Computed values

GeHf₅N₈ (F4̄3m) / GGA-PBEsol (remark: doubtful) / one-third of the trace of the high-frequency dielectric tensor: 9.542 / directionally averaged long-wavelength refractive index: 3.089
cubic ZnTe / GGA-PBEsol (remark: doubtful) / one-third of the trace of the high-frequency dielectric tensor: 9.066 / directionally averaged long-wavelength refractive index: 3.011; vs experiment: electronic permittivity = 7.3 (zincblende), refractive index = 2.7 (zincblende, 300 K)
wurtzite AlN, ε_biax = +1.6% in the (101̄0) plane, all other strains zero / DFT-LDA / one-third of the trace of the high-frequency dielectric tensor: 4.596; vs experiment: unstrained AlN (P63mc): electronic permittivity = 4.6
Sb₂O₃ (P3̄m1) / GGA-PBEsol (remark: doubtful) / one-third of the trace of the high-frequency dielectric tensor: 11.42 / directionally averaged long-wavelength refractive index: 3.380; vs experiment: Sb2O3 (valentinite): refractive index = 2.35 (biaxial crystal)